DFT results

Calculations on Zn on B's site in BN in F-43m (charge +1, spin 1, about C3v symmetry, nucleus: B with 4 N at 1.56 to 1.57 Å, 2.78 Å from the atom with the most spin, mean of 6 alike) with DFT-HSE06 yield a quadrupole coupling eQVzz/h of ¹¹B of -0.12 MHz, a net spin on the atom (in its Voronoi cell) of -0.002 electrons, a net s spin on the atom (in its PAW sphere) of -0.001 electrons and a net p spin on the atom (in its PAW sphere) of -0.002 electrons.